{"compound": "monoclinic HfO2", "space_group": "P2_1/c", "system": "Ag at an interstitial site (Ag(i)), total magnetic moment 0 μB for q = +3 and 1 μB for q = +2", "method": "HISS", "remark": "such barriers missed their lab check, and real ones can be far lower", "classical capture barrier from the configuration-coordinate curves (electron capture at charge +3) [eV]": 2.46}